Task: estimate the r²SCAN+rVV10 result for a C atom (in C6H15O3Si; bonded to 2 H, O and C; one of 3 alike) of the adsorbed product of the step O-H* + Si(OEt)4 → O-Si(OEt)3* + EtOH on am-SiO$_{2}$ with a surface OH concentration of 4.1 per nm² (surface concentration Γ = 0.69 nm⁻²) (remark: one small patch, and a learned potential made the glass; the surface is metastable, as it has a lower form; the product may have lower forms).
Answer: bond length C-H 1.09 Å, bond length C-O 1.44 Å, bond length C-C 1.51 Å and height above the adsorbate-free surface's top heavy atom 1.5 Å